Simulation summary

BaZrN2, thin film exposing the (100) face, about 10 Å thick, with Sr for the outermost Ba
functional: DFT (r2SCAN)
electron affinity: 1.4 eV

orthorhombic silver aluminate, (100) facet, 8.0 Å film
functional: DFT (r2SCAN)
electron affinity: 4.4 eV